DFT results

formula; system; functional; remark; result
acid-promoted hydrolysis of the Si–C linkage in Si(CH2SiH3)2F–CH2SiH3 (model compound for SiC or SiCO) with aqueous H3O⁺; 3 further explicit waters, etchant at 1 mol/L, direct path with no adduct; r2SCAN-D4/SMD//B3LYP-D4; "this method missed its lab check; no saddle was found, so a constrained structure stands in for it; probably too high, as the hydronium must stay beside the bond"; Gibbs energy of the second transition state relative to the separated reactants (Si-O forms, Si-C breaks and H transfer, 25 °C) 162.3 kJ/mol
aqueous cleavage of the Si-O bond of SiH-O at a corner of the cage Si4O6, whose other corners bear H (a cluster model of hydrogen silsesquioxane) by OH⁻; 3 further explicit waters, etchant at 1 mol/L, associative path; PBE0-D3(BJ)/SMD//B3LYP-D4; "this method missed its lab check; in ωB97M-V/SMD it lies below a neighboring minimum, so is no barrier from that side"; G(TS2, 2 H transfers) − G(separated reactants) at 25 °C 21.6 kJ/mol
the aqueous cleavage of the Si-O bond of SiF3-OSiH3 (a cluster model of SiO2) by water (helped by NH3); 3 further explicit waters, etchant at 1 mol/L, associative path; DLPNO-CCSD(T)/CBS//B3LYP-D4 plus ωB97M-V/SMD solvation; "this method missed its lab check; in ωB97M-V/SMD it lies below a neighboring minimum, so is no barrier from that side"; "G(TS2, 2 H transfers) − G(separated reactants) at 25 °C 20.6 kJ/mol; free energy of TS5 (Si-O bond breaking) at 25 °C with respect to the separated reactants 18.6 kJ/mol"
aqueous-phase scission of the silicon–nitrogen bond in Si(NH2)3-NHSi(CH3)3 (a molecular model for SiCN) by the HF2⁻ ion; 3 further explicit waters, etchant at 1 mol/L, associative path; r2SCAN-D4/SMD//B3LYP-D4; "this method missed its lab check; in ωB97M-V/SMD it lies below a neighboring minimum, so is no barrier from that side"; G(TS2) − G(separated reactants) for H transfer at 25 °C 2.2 kJ/mol